First-principles data

formula & symmetry & case & method & result \\
\hline
Ir3Co4Pt & P4mm & (110) surface, 9.3 Å film & hybrid DFT (HSE06) & density of electronic states g(E) within roughly 0.2 eV on either side of the Fermi level 0.463 states/eV per atom; DOS spin polarization near E$_{F}$ -42.12 %; max. atomic spin moment m$_{s}$ 2.417 Bohr magnetons \\
W$_{6}$Ag (10$\bar{1}$0) surface & #148 & 3.4 Å film & hybrid DFT (HSE06) & density of electronic states g(E) within roughly 0.2 eV on either side of the Fermi level 0.707 states/eV per atom \\
Ta2NbW3 & Cmmm & (010) surface, 13.6 Å film & hybrid DFT (HSE06) & density of electronic states g(E) within roughly 0.2 eV on either side of the Fermi level 0.683 states/eV per atom \\
La$_{4}$GeP$_{2}$ (110) surface & #63 & 8.1 Å film & DFT-PBEsol & density of electronic states g(E) within roughly 0.2 eV on either side of the Fermi level 0.779 states/eV per atom \\
Sc$_{3}$RuAg$_{2}$ & #123 & - & DFT (r2SCAN) & density of electronic states g(E) within roughly 0.2 eV on either side of the Fermi level 0.641 states/eV per atom \\
RhAuSn2 & P-3m1 & (10-10) surface, 10.8 Å film & DFT (r2SCAN) & density of electronic states g(E) within roughly 0.2 eV on either side of the Fermi level 0.467 states/eV per atom \\
NbSn$_{2}$S$_{6}$ & #162 & isolated sheet, 2 layers & HSE06+D3(BJ) & density of electronic states g(E) within roughly 0.2 eV on either side of the Fermi level 0.160 states/eV per atom \\
ZrTi2Mn & P4/mmm & - & HSEsol & density of electronic states g(E) within roughly 0.2 eV on either side of the Fermi level 0.764 states/eV per atom; mean Fermi speed 3.126 10⁵ m/s \\